| formula | symmetry | method | remark | effective mass of electrons [m₀] |
|---|---|---|---|---|
| Hf$_3$SnS$_8$ | P2 | HSE | - | 0.58 |
| LaSnSbO6 | P312 | mTASK | - | 0.60 |
| PbB$_2$S$_4$ | I422 | GGA-PBEsol | doubtful | 0.80 |
| ordered In$_{0.4}$Ga$_{0.2}$Al$_{0.4}$N | R3m | r²SCAN | - | 0.16 |
| In4Si3GeO14 | Pm | r²SCAN | - | 0.32 |
| CsSnP | R3m | LDA | - | 0.30 |
| RbAu$_3$Te$_2$ | P$\bar{3}$m1 | GGA-PBEsol | doubtful: two programs disagree under PBEsol | 0.63 |
| Sc$_2$SeS$_2$ | Pm | vdW-DF2 | - | 0.93 |
| Li$_3$SbSe$_3$S | Cm | vdW-DF3-opt2 | doubtful | 0.66 |
| magnesium tungsten oxide (MgWO$_4$) | Cmcm | r²SCAN | doubtful | 4.80 |
| K4Pd2S3O3 | Cm | GGA-PBEsol | doubtful | 1.56 |
| Sr$_4$Mg$_2$BiAsSb$_2$ | Pm | GGA-PBEsol | - | 0.35 |
| ordered Cs$_{0.25}$K$_{0.25}$Rb$_{0.5}$MgBi | I4mm | HSE | - | 0.09 |
| Cs4Sn4BrCl11 | Pm | GGA-PBEsol | - | 0.88 |
| ordered Ba$_{0.5}$Sr$_{0.5}$Cl$_2$ | R$\bar{3}$m | GGA-PBEsol | doubtful | 0.38 |
| SrAl$_2$C$_2$ | P$\bar{3}$m1 | r²SCAN | - | 0.36 |
| ordered AlTa$_{0.5}$Nb$_{0.5}$O$_4$ | Immm | AM05 | - | 0.87 |
| ordered In$_{0.5}$Al$_{0.25}$Ga$_{0.25}$S$_{0.25}$Se$_{0.75}$ | Cm | rVV10 | - | 0.10 |
| ordered ZnS$_{0.4}$Te$_{0.6}$ | I$\bar{4}$m2 | SCAN+rVV10 | - | 0.13 |
| BiAs$_3$S$_2$Te$_4$ | R3m | HSE06+D3(BJ) | - | 0.11 |
| InGaAlBAs$_3$N | P1 | r²SCAN | - | 0.19 |
| arsenic sulfoiodide (AsSI) | C2/m | LDA | - | 0.19 |
| SrPtWO$_6$ | P312 | mBJ | doubtful | 3.25 |
| ordered Ba$_{0.5}$Sr$_{0.5}$Pb$_2$Te$_3$ | C2/m | r²SCAN | doubtful | 0.18 |
| gallium vanadate (GaVO$_4$) | P2/c | r²SCAN | - | 1.58 |
| LiBaBO$_3$ | C2/m | r²SCAN | - | 0.66 |
| BaCaCdSe$_3$ | Cmcm | r²SCAN | - | 0.26 |
| Ga2Si2O7 | C2/m | GGA-PBEsol | - | 0.37 |
| CsNa$_2$Bi | Fm$\bar{3}$m | SCAN | - | 0.05 |
| AgMg2InO4 | I-42m | HISS | - | 0.34 |
| Sr$_2$RuTlO$_6$ | Fm$\bar{3}$m | r²SCAN | not the ground state | 0.25 |
| Cs$_2$Rb$_2$OI$_2$ | I4/mmm | r2SCAN+D3(BJ)-ATM | - | 0.36 |